- MgV₄O₁₀ (Amm2, orthorhombic): r2SCAN+U net magnetic moment 0.0 μB per atom
- dehydrated dioptase (CuSiO₃): r2SCAN+U net magnetic moment 0.0 μB per atom
- Cd₅Te₄S (P3m1, trigonal): r2SCAN+rVV10 net magnetic moment 0.0 μB per atom
- LiGaSe2 (Pna21): DFT-r2SCAN net magnetic moment 0.0 μB per atom
- PtAlO₄ (Cmmm, orthorhombic): DFT-r2SCAN net magnetic moment 0.0 μB per atom
- Ge5As2Te8 (P-3m1): r2SCAN+rVV10 net magnetic moment 0.0 μB per atom
- Hf₃SiC (Cmcm, orthorhombic): DFT-r2SCAN net magnetic moment 0.0 μB per atom
- y-Y₂Si₂O₇: DFT-r2SCAN net magnetic moment 0.0 μB per atom
- ScPdZn (Pnma, orthorhombic): DFT-r2SCAN net magnetic moment 0.0 μB per atom
- Ba₅Pa₃O₁₂ (P2₁/c, monoclinic): DFT-r2SCAN (remark: the magnetic order is undecided) net magnetic moment 0.1 μB per atom
- Ba(O2)3 (C2/c): DFT-r2SCAN net magnetic moment 0.6 μB per atom
- MgV₂O₆ (P1̄, triclinic): DFT-r2SCAN net magnetic moment 0.0 μB per atom
- Li₂MgTiO₄ (P2/m, monoclinic): r2SCAN+rVV10 net magnetic moment 0.0 μB per atom
- CuCrSnS₄ (Imma, orthorhombic): DFT-r2SCAN net magnetic moment 0.0 μB per atom
- K₂PdF₄ (C2/m, monoclinic): rev-vdW-DF2 net magnetic moment 0.0 μB per atom
- Rb₂GeBr₂F₄ (I4/mmm, tetragonal): optB86b-vdW net magnetic moment 0.0 μB per atom